| compound | symmetry | functional | remark | formation energy referenced to the C2/m phases of NbSnS4 and NbTiS4 [meV/atom] |
|---|---|---|---|---|
| Nb2TiSnS8 | P-1 | HISS | doubtful: it includes the strain energy of another functional's geometry | 31.19 |